Simulation summary

rutile tin dioxide [P4_2/mnm], Zn_Sn, charge +1, spin 3/2, about Cs symmetry, nucleus: Sn with 6 O at 2.06 to 2.09 Å, 4.24 Å from the atom with the most spin, mean of 2 alike by HSE06 hybrid DFT (remark: a lower, rearranged state exists; the isotropic part lacks core polarization) → smallest-magnitude ¹¹⁹Sn A-tensor principal component 6.95 MHz, principal ¹¹⁹Sn hyperfine coupling constant of intermediate magnitude 8.15 MHz, largest-magnitude ¹¹⁹Sn A-tensor principal component 8.18 MHz